Calculated properties

1. amorphous Al2O3 with 7.2 OH per nm², MoCl5 adsorbed on a full inhibitor layer of benzotriazole (bound by benzotriazole + OH* → C6H4N3* + H2O; 3.6 per nm²), 1.11 nm² cell: optB88-vdW//r2SCAN+rVV10 (remark: not checked against measurements; includes a rearrangement of the surface; one patch of a glass that a learned potential made; the slab has a lower form) molecular E_ads, negative for exothermic adsorption -0.74 eV
2. amorphous SiBCN with 8% H (modelled as Si28B24N54C8H10), one Kr atom, at one cell's lowest site, centred 3.08 Å from the nearest atom of the undisturbed glass, closest contact Kr to H 3.08 Å: PBE0-D3(BJ) on r2SCAN+rVV10 geometries (remark: not checked against measurements; the glass is a bond-switching model) incorporation energy relative to the isolated gas species (negative if bound) -0.43 eV
3. CH3CH2CHC(ads) on hex. MoSi2(10-11) (Si-term.): rev-vdW-DF2 shortest adsorbate-to-substrate C–Si bond distance 1.91 angstrom, shortest adsorbate-to-substrate C–Mo bond distance 2.25 angstrom, r_max(C–C), adsorbate-internal bonds 1.54 angstrom
4. free pair of neutral barium and rhenium atoms, lowest electronic state found, the interaction energy over the bare nuclei's repulsion: scalar-relativistic r2SCAN (remark: not checked against measurements) screening function at r = 0.4 Å 0.0581, screening function at r = 0.45 Å 0.0453, screening function at r = 0.5 Å 0.0362, screening function at r = 0.6 Å 0.0239, screening function at r = 0.7 Å 0.0161, screening function at r = 0.8 Å 0.0109
5. In–As oxidation by H2O2(aq) in InAs modeled as the InCl2(H2O)-AsH2 cluster, 3 further explicit waters, etchant at 1 mol/L, multistep oxidation: ωB97M-V/C-PCM//B3LYP-D4 (remark: this method missed its lab check; no saddle was found, so a constrained structure stands in for it; includes the metal's uptake of water; the metal may hold too few waters) G(TS2) − G(separated reactants) for the In–As bond-breaking step at 25 °C -240.0 kJ mol⁻¹
6. bare β-Si3N4 (10-10) surface, surface Si atom (bonded to 3 N, and to C of the adsorbate; 0.5 Å above the adsorbate-free surface's top heavy atom) beside reacted AlMe2Cl (split into CH3Al (on N), CH3 (on Si) and Cl (on Si)), coverage 0.76 per nm²: r2SCAN ΔSCF on r2SCAN+rVV10 geometries (remark: its lab check passed, but had no case like this; other products may be lower) Si 2p3/2 core-level binding energy (CLBE, from the surface's pre-adsorption vacuum level, aligned to one measured peak) 107.52 eV, Si 2p3/2 core-level shift with respect to the substrate line 0.13 eV, Si 2p3/2 XPS shift due to initial-state effects, measured from the substrate's own peak -0.05 eV, final-state contribution to the Si 2p3/2 core-level shift relative to the substrate peak 0.18 eV
7. (101) face of alpha-cristobalite (SiO2) bearing 4.9 fluorine atoms per square nanometer, N atom (bonded to H and 2 C, and to Si of the surface) of intact adsorbed HNMe2, coverage 0.61 per nm²: r2SCAN on r2SCAN+rVV10 geometries ground-state Bader charge of N -1.24 e, Bader charge of N with the core hole (hole charge included) -1.23 e, screening electrons gained by the adsorbate with the core hole (Bader count, which overstates charge transfer) 0.12
8. one Nb atom on free-standing pristine hexagonal bilayer SiO2: r2SCAN+rVV10 (remark: not checked against measurements) through-plane migration barrier across the sheet from the landing site 0.71 eV, through-sheet diffusion barrier from the deepest site 1.24 eV
9. the aqueous oxidation of the In-As bond of In(OH)2(H2O)-AsH2 (a cluster model of InAs) by H2O2, 3 further explicit waters, etchant at 1 mol/L, an alternative to the lowest path found, multistep oxidation: r2SCAN-D4/SMD//B3LYP-D4 (remark: this method missed its lab check; the metal has fewer neighbors than in many solids, so may react far more easily than its film; the metal may hold too few waters; ωB97M-V's barriers on metals are below measured ones) maximum Gibbs energy rise from the reactants or any minimum to a later transition state at 25 °C 79.4 kJ mol⁻¹
10. diamond cubic Si [Fd-3m], Sn on Si's site next to Zn on Si's site, charge -1, spin 1/2, about C3v symmetry, nucleus: Si with 4 Si at 2.35 to 2.36 Å, 7.67 Å from the atom with the most spin, mean of 3 alike: HSE06 (remark: the isotropic part lacks core polarization) smallest-magnitude principal value of the ²⁹Si hyperfine tensor -7.21 MHz, ²⁹Si A-tensor principal component of second-largest magnitude -7.49 MHz, largest-magnitude principal component of A(²⁹Si) -12.7 MHz
11. gaseous RuH, name: ruthenium monohydride: B2GP-PLYP-D3(BJ)//ωB97X-D3(BJ) (remark: not checked against measurements; not a one-electron transition, so may not be a spectrum's first strong band) vertical ionisation energy (VIE) 8.20 eV
12. the gas-phase dissociative electron attachment e⁻ + SiH2(NH2) → SiH2 + NH2⁻: PBE0-D3(BJ)//ωB97X-D3(BJ) (remark: not checked against measurements) thermodynamic threshold (T = 0 K) 3.03 eV
13. wurtzite AlN with Mg on 25% of the cation sites and Ta on 12.5% of the cation sites, (0001) film at +3% biaxial strain, one quasi-random Al30Mg12Ta6N48 cell: r2SCAN+rVV10 (remark: not checked against measurements) longitudinal acoustic velocity along c (open circuit) 7.29 km/s
14. wurtzite GaN with B on 8.33% of the cation sites, (0001) film at -2% biaxial strain, one quasi-random Ga44B4N48 cell: r2SCAN+rVV10 (remark: not checked against measurements) static dielectric constant perpendicular to c at fixed strain 9.18, low-frequency dielectric constant for E ∥ c, clamped cell 10.87
15. gaseous Rh(MeCp)(chd), 10 Pa in 100 Pa of N2, chd: 1,3-cyclohexadiene: unimolecular rate theory on PBE0-D3(BJ) (remark: the same calculation in ωB97M-V missed its lab check on main-group rates; faster routes may be missing; the fastest channel needs a change of spin, so may be far slower) log10 of an upper bound on the summed rates of all one-step unimolecular decomposition channels in s⁻¹ at 100 °C -25.6, log10 of an upper bound on the summed rates of all one-step unimolecular decomposition channels in s⁻¹ at 200 °C -15.7, log10 of an upper bound on the summed rates of all one-step unimolecular decomposition channels in s⁻¹ at 300 °C -9.3, log10 of an upper bound on the summed rates of all one-step unimolecular decomposition channels in s⁻¹ at 400 °C -4.8, temperature at which the upper bound on the total single-step unimolecular decomposition rate constant reaches 0.01 s⁻¹ 485 °C
16. inward diffusion of H at the W(110) surface, the most weakly bound atom of an adsorbed layer of 15.8 H atoms/nm² (9 per cell), with the others left on the surface, from its most stable site on the surface to that up to 2.15 Å deep, no tunneling: BEEF-vdW + harmonic transition-state theory on rescaled rev-vdW-DF2 geometries and vibrations (remark: not checked against measurements; rough, as the saddle is mainly a motion of other atoms; the saddle leads to a state with another adatom moved) log10 of the rate coefficient in 1/s at 200 °C -0.8, log10 of the rate coefficient in 1/s at 300 °C 1.6, log10 of the rate coefficient in 1/s at 400 °C 3.3
17. gaseous In(NHMe)⁺, doublet, cation of: (methylamido)indium: ωB97X-D3(BJ) Hirshfeld charge q(In) 0.72 e, Hirshfeld charge on the methylamido ligand 0.28 e, Hirshfeld atomic spin population of indium 0.02, Hirshfeld spin population on the methylamido ligand 0.98
18. wurtzite ZnO doped with 50% Mg on the cation sites, (0001) film at -3% biaxial strain, one quasi-random Zn24Mg24O48 cell: r²SCAN (remark: the same calculation in r2SCAN+rVV10 missed its lab check) electronic dielectric constant in the basal plane 3.36, ion-clamped dielectric constant parallel to c 3.48
19. a shorted capacitor of wurtzite GaN (0001) between Mo(110) electrodes, 8 cation planes thick, bcc Mo strained to fit the film, abrupt single-domain model: HSE06 band edges on the r2SCAN+rVV10 line-up (remark: this method missed its lab check; a band edge is near the Fermi level in r2SCAN+rVV10, so carriers may spill into the film; in GaN, electron barriers came out too high and hole barriers too low) φBn at the interface where P points from the electrode into the film 0.58 eV, n-type SBH (polarization into the interface) 1.74 eV, p-type SBH (polarization away from the interface) 2.66 eV, p-type Schottky barrier with polarisation pointing towards the interface 1.50 eV
20. Re(0001) with 3.8×10¹⁴ cm⁻² Cl adsorbed on the terrace, etch step *ReCl4 + *Cl → ReCl5(g) (the Re is an adatom, and takes Cl from the terrace), 1.05 nm² cell: r2SCAN+rVV10 (remark: the open-shell product is less sure) zero-point vibrational energy correction to the reaction energy, final state the separated products -0.01 eV
21. beta-silicon carbide, Nb_Si defect, charge +1, no free-carrier scattering: HSE06 (partly with r2SCAN force constants) + T-matrix and Boltzmann transport (remark: the same calculation in r2SCAN missed its lab check on dopants that give free carriers; the defect's scattering is probably a little low; may not be converged in the phonon mesh; from a small supercell, whose images affect the defect strongly) defect density required to reduce the lattice thermal conductivity by 10% at 300 K 2e+18 cm⁻³, defect density required to reduce the lattice thermal conductivity by 50% at 300 K 5.1e+19 cm⁻³
22. Mo2OsB2 [Pnnm, no. 58], r2SCAN structure, axes c < a < b: r²SCAN ballistic conductance per unit area across the (001) plane 0.726 ×10¹⁵ S/m², ballistic conductance per unit area across the (100) plane 0.492 ×10¹⁵ S/m², ballistic conductance per unit area across the (010) plane 0.600 ×10¹⁵ S/m², ballistic conductance per unit area across the (110) plane 0.539 ×10¹⁵ S/m², ballistic conductance per unit area across the (101) plane 0.687 ×10¹⁵ S/m², ballistic conductance per unit area across the (011) plane 0.712 ×10¹⁵ S/m²
23. CCCC* → CCC* + C* on Al/Ni-terminated NiAl(110): harmonic transition-state theory on RPBE//rev-vdW-DF2 log10(k1/s⁻¹), forward step, T = 200 °C -3.1, log10(k1/s⁻¹), forward step, T = 300 °C -0.4, log10(k1/s⁻¹), forward step, T = 400 °C 1.5, log10 of the reverse rate constant in s⁻¹ at 300 °C, per site at unit coverages 1.4
24. rock-salt TiC [Fm-3m], Cd on Ti's site: r²SCAN (remark: not checked against measurements) V_rel 7.0 Å3, dE_f/dε for biaxial strain in the (001) plane, tension positive -174 meV/%, strain coefficient of the formation energy for uniaxial stress along [100], tension positive -70 meV/%